{"formula": "splitting of the germanium–hydrogen bond of Ge(SiH3)(OH)2–H (a cluster mimicking SiGe) by the HF2⁻ anion in water", "case": "associative pathway, 3 additional explicit waters, etchant concentration 1 mol/L", "xc": "ωB97M-V/C-PCM//B3LYP-D4", "remark": "this method missed its lab check; the change with temperature is unreliable; ωB97M-V's barriers for Ge and SiGe are far above those from measured etch rates", "log10 of the Eyring rate per bond in s⁻¹ (80 °C, 1 mol/L of etchant)": -4.2}
{"formula": "the aqueous cleavage of the Ge-Sn bond of GeH2(OH)-SnH3 (a cluster model of GeSn) by HF", "case": "3 further explicit waters, etchant at 1 mol/L, associative path", "xc": "PBE0-D3(BJ)/SMD//B3LYP-D4", "remark": "this method missed its lab check; the change with temperature is unreliable", "log10 of the Eyring rate per bond in s⁻¹ (80 °C, 1 mol/L of etchant)": -5.1}
{"formula": "aqueous cleavage of the Si-O bond of Si(OCH3)2(CH2OC(O)(C(CH3)(=CH2)))-OCH3 by OH⁻", "case": "associative pathway, 3 additional explicit waters, etchant concentration 1 mol/L", "xc": "r²SCAN-D4/SMD//B3LYP-D4", "remark": "this method missed its lab check; the change with temperature is unreliable", "log10 of the Eyring rate per bond in s⁻¹ (80 °C, 1 mol/L of etchant)": 3.5}
{"formula": "hydrolytic cleavage of the silicon–oxygen bond of the low-k organosilicate model compound Si(CH3)(OH)2-OSiH3 by H3O⁺ in aqueous acid", "case": "associative pathway, 3 additional explicit waters, etchant concentration 1 mol/L", "xc": "ωB97M-V/C-PCM//B3LYP-D4", "remark": "this method missed its lab check; the change with temperature is unreliable; probably too high, as the hydronium must stay beside the bond", "log10 of the Eyring rate per bond in s⁻¹ (80 °C, 1 mol/L of etchant)": -1.6, "log10 of the Eyring rate per bond in s⁻¹ (160 °C, 1 mol/L of etchant)": -0.7}